Li on In's site in zinc-blende InAs (F-43m) (charge -2) was studied in GGA-PBEsol (remark: the host's gap nearly or wholly closes in this functional), where its on-site force constant of Li (in any direction) equals 3.5 eV/Å². Within transition-state theory on ωB97M-V//r2SCAN+rVV10, the etch step CH3F(g) → CH3 (on 1 O) + F (on 1 Ti) (CH3F breaking its C-F bond) on bare rutile-phase TiO2(110) slab (lateral cell area of 1.15 nm²) (remark: not checked against measurements; sensitive to the slab's thickness) is found to have a log10 of the rate of crossing the barrier in s⁻¹ (from the gas at 1 Torr, per free site, 250 °C) of -10.2, a log10 of the rate of crossing the barrier in s⁻¹ (from the gas at 1 Torr, per free site, 600 °C) of -5.3, a log10 of the rate constant of crossing the barrier in s⁻¹ (from the adsorbed state, 25 °C) of -20.4, a log10 of the rate constant of crossing the barrier in s⁻¹ (from the adsorbed state, 250 °C) of -6.6 and a log10 of the rate constant of crossing the barrier in s⁻¹ (from the adsorbed state, 600 °C) of 0.8. Within ωB97X-D3(BJ), gaseous CuCp(PF3) (name: (cyclopentadienyl)(trifluorophosphine)copper) is found to have a Cu-C distance (center to ligand) of 2.185 Å, a Cu-P distance of 2.073 Å and a Cp-Cu-P angle of 179 degrees. the gas-phase dissociation CrI3⁺ (rearranged) → CrI2⁺ (rearranged) + I was studied in ωB97M-V//ωB97X-D3(BJ) (remark: not checked against measurements; unsure, as CCSD(T) disagrees; includes a large, rough spin-orbit shift), where its dissociation energy at 0 K equals 1.46 eV. host Zn-O bond close to the interface of an amorphous HfO2 film on amorphous InGaZn4O7 (1.9 Å into the amorphous InGaZn4O7 from interface 2, total charge 0, reaction: Zn-O + H2O → Zn-OH + H-O) was studied in HSE (remark: one path at one site in one model; not checked against measurements), where its energy of the initial state relative to the neutral site alone and H2O in the gas equals -0.26 eV, its energy of the transition state relative to the neutral site alone and H2O in the gas equals 0.57 eV and its energy of the final state relative to the neutral site alone and H2O in the gas equals 0.21 eV. Within ωB97X-D3(BJ), the gas-phase reaction Ru(EtCp)2 + Si(OH)(NH2)3 → Ru(OSi(NH2)3)(EtCp) + EtCpH (second reactant: a molecular model of a silanol on nitride; surface modeled: silicon nitride; EtCpH: 1-ethylcyclopentadiene) (remark: another of the model's groups binds in the highest saddle, which may lie too low) is found to have an activation entropy at 298 K and 1 bar (from separated reactants, singlet path) of -200.6 J/(mol K) and a zero-point contribution to the activation enthalpy (from separated reactants, singlet path) of -9.0 kJ/mol. The reaction [C11H19O2]* + Hf(NMe2)4 → NMe2* + [C11H19O2]Hf(NMe2)3* (Hf(NMe2)4 = tetrakis(dimethylamido)hafnium) at a full inhibitor layer of 2,2,6,6-tetramethyl-3,5-heptanedione (enol) (bound by Hthd → C11H19O2* + ½ H2; 1.3 per nm²) on pristine Cu(111) (surface cell area 1.48 nm², p = 10 Pa) was studied in transition-state theory on rev-vdW-DF2//r2SCAN+rVV10 (remark: not checked against measurements; an unconfirmed saddle; with estimated vibrations), where its log10 of the rate constant of the reaction from the adsorbed state in s⁻¹ (250 °C) equals 12.9 and its log10 of the forward rate per site in s⁻¹, ignoring the reverse reaction (250 °C) equals 4.0. an isolated Ru adatom at the B-type step of Ru(0001), triangular microfacet, with every third step-edge site occupied by Zn was studied in r2SCAN+rVV10 (remark: this method missed its lab check on barriers; the program warned about an electronic state; functionals disagree on its spin; the slab's magnetism may be an artefact; the added element's arrangement is assumed), where its hopping barrier on the upper terrace equals 0.624 eV, its hopping barrier along the step's foot equals 0.907 eV, its barrier for descending the step by a hop, from its upper edge equals 0.784 eV, its Ehrlich-Schwoebel barrier by a hop (descent saddle less terrace saddle) equals 0.426 eV, its barrier for descending the step by exchange, from its upper edge equals 0.192 eV and its Ehrlich-Schwoebel barrier by exchange (descent saddle less terrace saddle) equals -0.167 eV.